[r2SCAN + SOC] barium lanthanum selenide (BaLa₂Se₄) (space group Pnma): r2SCAN band gap with spin-orbit coupling = 1.79 eV
[r2SCAN + SOC] barium calcium antimonide (BaCa₂Sb₂) (space group P3̄m1): r2SCAN band gap with spin-orbit coupling = 1.41 eV
[r2SCAN + SOC] LaB₂O₄Cl (space group P1̄): r2SCAN band gap with spin-orbit coupling = 4.92 eV
[r2SCAN + SOC] Tl6SnCl8 (space group R-3): r2SCAN band gap with spin-orbit coupling = 2.84 eV
[r2SCAN + SOC] potassium palladium sulfide (K₂PdS₂) (space group Immm): r2SCAN band gap with spin-orbit coupling = 1.30 eV
[r2SCAN + SOC] ordered ZnGe₀.₅Si₀.₅P₂ (space group I4̄): r2SCAN band gap with spin-orbit coupling = 1.39 eV
[r2SCAN + SOC] K₄V₂O₅Se₂ (space group C2/m): r2SCAN band gap with spin-orbit coupling = 1.53 eV
[r2SCAN + SOC] C₈H₁₀FN₃O₅ (space group P2₁): r2SCAN band gap with spin-orbit coupling = 3.36 eV
[r2SCAN + SOC] bismuth gallium tungsten oxide (BiGaWO₆) (space group P3̄1c): r2SCAN band gap with spin-orbit coupling = 1.67 eV
[r2SCAN + SOC] Li3Lu(BO3)2 (space group P21/c): r2SCAN band gap with spin-orbit coupling = 5.29 eV
[r2SCAN + SOC] Rb2LiCoH6 (space group P-3m1): r2SCAN band gap with spin-orbit coupling = 2.66 eV
[r2SCAN + SOC] PtSe₂Br₂ (space group C2/m): r2SCAN band gap with spin-orbit coupling = 0.96 eV
[r2SCAN + SOC] TlN₂F (space group Cm): r2SCAN band gap with spin-orbit coupling = 3.37 eV
[r2SCAN + SOC] cesium cerium rhenium nitride (CsCeReN₄) (space group P2₁/m): r2SCAN band gap with spin-orbit coupling = 1.35 eV
[r2SCAN + SOC] La2AlN3 (space group C2/c): r2SCAN band gap with spin-orbit coupling = 2.04 eV
[r2SCAN + SOC] strontium cadmium chloride (SrCd₅Cl₁₂) (space group C2/m): r2SCAN band gap with spin-orbit coupling = 4.24 eV
[r2SCAN + SOC] Cs₂AsBr₅ (space group I4mm): r2SCAN band gap with spin-orbit coupling = 2.76 eV
[r2SCAN + SOC] C₄H₂CdN₂O₂ (space group C2/c): r2SCAN band gap with spin-orbit coupling = 2.26 eV
[r2SCAN + SOC] C₁₃H₆F₅N (space group P1̄): r2SCAN band gap with spin-orbit coupling = 2.46 eV
[r2SCAN + SOC] strontium platinum antimonide (Sr₃PtSb₂) (space group Pnma): r2SCAN band gap with spin-orbit coupling = 0.15 eV
[r2SCAN + SOC] indium zirconium tantalum oxide (InZrTaO₆) (space group P3̄1c): r2SCAN band gap with spin-orbit coupling = 3.51 eV
[r2SCAN + SOC] AgAlBrCl₃ (space group P1): r2SCAN band gap with spin-orbit coupling = 3.93 eV
[r2SCAN + SOC] Cs2CaCdAs2 (space group P-4m2): r2SCAN band gap with spin-orbit coupling = 1.12 eV
[r2SCAN + SOC] Rb₂SF₆ (space group Fm3̄m): r2SCAN band gap with spin-orbit coupling = 4.10 eV
[r2SCAN + SOC] C36H22F10 (space group P-1): r2SCAN band gap with spin-orbit coupling = 1.53 eV
[r2SCAN + SOC] Cs₄PdP₂Se₈ (space group P2₁/c): r2SCAN band gap with spin-orbit coupling = 1.59 eV
[r2SCAN + SOC] C₁₂H₉BrN₂O₂S (space group P1̄): r2SCAN band gap with spin-orbit coupling = 2.72 eV
[r2SCAN + SOC] Na2(HPO3F)2·5H2O (space group C2/c): r2SCAN band gap with spin-orbit coupling = 6.11 eV
[r2SCAN + SOC] In2SiS3 (space group P-1): r2SCAN band gap with spin-orbit coupling = 0.81 eV
[r2SCAN + SOC] C13H13AgN4O3S (space group P-1): r2SCAN band gap with spin-orbit coupling = 1.83 eV
[r2SCAN + SOC] lithium bismuth magnesium oxide (Li₃BiMg₂O₆) (space group C2/m): r2SCAN band gap with spin-orbit coupling = 2.81 eV
[r2SCAN + SOC] rubidium barium bromide (RbBaBr₃) (space group Pnma): r2SCAN band gap with spin-orbit coupling = 4.84 eV